Simulation summary

At the BLYP level, neutral antisite As on the Zn sublattice (4-fold site) in CaMgZn4As4 (space group P-1) (30-site supercell, all Δμ = 0 relative to the elemental phases) (remark: doubtful: it includes the strain energy of another functional's geometry) shows an E_f of 2.58 eV.

At the DFT (PBEsol) level, a (111) film of Rb2SbCl6 (about 12 Å thick, with K for the outermost Rb) shows a nearest-neighbor distance averaged over all atoms of 2.705 Å, a geometric thickness (center to center of the outermost atoms) of 8.677 Å and a distance from a substituent to the closest unsubstituted atom of the slab of 3.205 Å.

At the r2SCAN+rVV10 level, Al substituting for Si (next to 3 N and 1 O) in BaSi6N8O (space group Cm) (1 out of 12) shows a M_tot per cell of 1 μ_B and a highest spin magnetic moment among all atomic sites of 0.113 μ_B.

According to DFT (PBE), Co substituting for Ru (next to 1 Ge, 6 Ru and 6 Si) in Ru4GeSi3 (space group R3) (1 out of 16) has a substitution energy E_sub of 0.44 eV.